DFT results

- orthorhombic platinum silicide (Pnma): PET-OMAD-S (machine-learned potential) shear modulus (Hill average) 66.19 GPa, Young's modulus (Hill average) 177.7 GPa, Poisson's ratio (Hill average) 0.343, longitudinal speed of sound in a polycrystal 4.711 km/s, transverse speed of sound in a polycrystal 2.305 km/s, elastic Debye temperature 313.4 K
- Ga3AlP4 (Amm2), at 4.5 GPa: rSCAN (remark: doubtful) mean electron effective mass 0.47 m_e
- W2MoSe6, nanosheet, at the lattice parameters of W2MoS6: GGA-PBE ionization energy 5.00 eV
- IrNiAs (P4/nmm): PET-OMat-S (machine-learned potential) shear modulus (Hill average) 49.84 GPa, Young's modulus (Hill average) 138.4 GPa, elastic constant C11 252.5 GPa, elastic constant C12 178.4 GPa, elastic constant C13 169.4 GPa, elastic constant C33 328.3 GPa
- Bi3SbS6 (R3m): PBE+D3(BJ) hole mass (harmonic mean over directions) 0.344 m_e
- Au2ZnSnTe4 (I-42m), +1.12% [110]/[001] shear strain: r²SCAN density of states at the Fermi level 0.135 states/eV per atom
- CsCrW2O8 (Pccm): PBE+U largest spin moment on one atom 2.930 μB
- In2Ga3B3N8 (Pm): r²SCAN density 5.965 g/cm³, mean distance to the nearest neighbour 1.724 Å, lattice constant a 5.282 Å, lattice constant b 3.052 Å, lattice constant c 10.07 Å, β of the conventional cell 90.14 °
- Hf5CO4 (R-3m): MACE-MPA-0 (machine-learned potential) bulk modulus 252 GPa
- CuPt-ordered Ga2PAs (R3m): DFT-LDA volume 20.9 Å³/atom
- layered perovskite distrontium ruthenate (I4/mmm), -4.5% equibiaxial strain in (001), other strain components zero: GGA-PBEsol mean distance to the nearest neighbour 2.057 Å, shortest distance from Sr to its first shell of neighbours 2.383 Å, longest distance from Sr to its first shell of neighbours 2.630 Å
- RuCo3Si4 (R3), +2% isotropic strain within the (0001) plane: MACE-MPA-0 (machine-learned potential) energy relative to the unstrained cell 10.94 meV/atom, mean in-plane stress, positive in tension 7.428 GPa
- Ba3V3C2O12 (P-62m): PBE+U formation energy -2.60 eV/atom
- Pb3HfTi2O9 (Cmmm), at 2 GPa: r²SCAN lattice constant a 5.635 Å, lattice constant b 16.89 Å, lattice constant c 4.006 Å, density 9.054 g/cm³, mean distance to the nearest neighbour 2.094 Å, shortest distance from Ti to its first shell of neighbours 1.911 Å
- SbB3N4 (Pmm2): DFT-LDA (remark: doubtful: it includes the strain energy of another functional's geometry) formation energy -0.31 eV/atom
- Ag2CdTiO4 (P-3m1): MACE-MPA-0 (machine-learned potential) elastic constant C11 130.9 GPa, elastic constant C12 63.79 GPa, elastic constant C13 84.13 GPa, elastic constant C33 254.4 GPa, elastic constant C44 -0.04 GPa